First-principles data

monoclinic ZrO2 (space group P2_1/c), silicon–silicon complex (Si_Zr–Si_Zr), charge -1, spin 1/2, about C1 symmetry, nucleus: Zr with 7 O at 2.02 to 2.29 Å, 3.26 Å from the atom with the most spin by DD-PBE0 on HSE06 geometries (remark: hardly checked against measurements for such a metal; this charge is never the stable one; the orbital term is left out, and may be large; the isotropic part lacks core polarization) → anisotropic component (A∥ − A_iso)/2 of the ⁹¹Zr hyperfine tensor -3.52 MHz